Simulation summary

formula  functional  remark  E_ad (negative = bound) [eV]  formation energy E_f with respect to gaseous CH₄, NH₃ and H₂ [eV]
CH3NHCHCH2 adsorbed on Rh(111)  r2SCAN+rVV10//rev-vdW-DF2  the same calculation in rev-vdW-DF2 missed its lab check; the slab's lower magnetic state isn't used  -2.31  1.74